Computed values

Crystal  Symmetry  Theory  Result
monoclinic Ba2HfS4  P2_1/m  r²SCAN+SOC  energy separation of the spin-split valence bands 0.00 meV; linear spin-splitting coefficient for holes 0.00 eV Å; spin-splitting energy ΔE (CB) 0.00 meV; spin-splitting parameter α of the conduction band 0.00 eV Å
tetragonal NaBeVO4  I-4  DFT (r2SCAN)  average Bader volume per Na atom 9.2 Å3; average Bader volume per Be atom 1.4 Å3; average Bader volume per V atom 7.5 Å3; average Bader volume per O atom 17.6 Å3
Ca3Ir2Zn9  Immm  DFT (r2SCAN)  bare intraband plasma frequency ħω_p 3.78 eV; unscreened plasma energy (minimum over polarisation directions) 2.77 eV; ħω of the lowest plasmon 13.27 eV; −ε_1/ε_2 at 633 nm 0.65; solar absorptivity of the opaque material 33 %; daylight transmission at 10 nm thickness 30 %
tetragonal CuAu7Al2  I4/mmm  DFT (r2SCAN)  absorptive part of the interband relative permittivity at 0.5 eV 120; absorptive part of the interband relative permittivity at 0.75 eV 58; absorptive part of the interband relative permittivity at 1 eV 44; absorptive part of the interband relative permittivity at 1.25 eV 19; absorptive part of the interband relative permittivity at 1.5 eV 11; absorptive part of the interband relative permittivity at 2 eV 6.5